| Compound | System | Method | Net spin on all the Al atoms [electrons] | Net spin on all the F atoms [electrons] | Net spin on all the O atoms [electrons] |
|---|---|---|---|---|---|
| theta-Al2O3 | fluorine-fluorine pair (F_O–F_O), -1 charge state, spin-1/2, at O sites with 3 and 3 Al neighbors at average distances of 1.83 and 1.79 Å respectively, near-C1 symmetry | PBEsol on HSE06 geometries | 0.67 | 0.04 | 0.29 |